Task: estimate the WC result for simple cubic Bi (space group Pm-3m).
Answer: density of states within about 0.2 eV of the Fermi level 0.551 states/eV per atom and mean Fermi velocity 16.96 10⁵ m/s